Simulation summary

MoO2Cl2 + B → MoO2Cl + BCl reaction with all species adsorbed on Mo(110) | rev-vdW-DF2 (remark: this method puts whole depositions too far uphill) | ΔE_rxn (species adsorbed separately): 0.33 eV
YMgAl [P-62m], r2SCAN structure | LAK + Boltzmann transport with a constant mean free path (remark: not checked against measurements) | transverse orbital magnetoresistance Δρ/ρ at Bλ = 100 T nm (averaged over three axes): 2.1 % | transverse orbital magnetoresistance Δρ/ρ at Bλ = 1000 T nm (averaged over three axes): 91 % | longitudinal Lorentz-force magnetoresistance Δρ/ρ0 (three-axis mean, B × mean free path = 100 T nm): 0.55 % | longitudinal Lorentz-force magnetoresistance Δρ/ρ0 (three-axis mean, B × mean free path = 1000 T nm): 12 %
Mg (single atom) / free-standing pristine 1L 1T-PtSe2 | r2SCAN+rVV10 (remark: this method missed its lab check; may not be converged) | binding energy at the global-minimum site with respect to the free atom, positive if bound: 1.88 eV | ΔETS for atom permeation, referenced to the gas-phase atom: 0.02 eV | energy relative to bulk Mg at its deepest site: -0.06 eV | ETS for penetration vs. bulk Mg: 1.83 eV
bare Si(100), with buckled dimers (p(2×2)), surface Si atom (bonded to 3 Si, and to Pt of the adsorbate; 0.2 Å below the adsorbate-free surface's top heavy atom) beside intact adsorbed Pt(MeCp)Me3, coverage 0.85 per nm² | HSE06 ΔSCF on r2SCAN+rVV10 geometries (remark: its lab check passed, but had no case like this; partly dissociated, with a bond stretched by over 18%; at best metastable, as a reacted form is lower) | Si 2p3/2 XPS binding energy referred to the vacuum level of the surface before adsorption and calibrated to a single measured peak: 103.94 eV | Si 2p3/2 chemical shift referenced to the substrate's own Si 2p3/2 line: -0.36 eV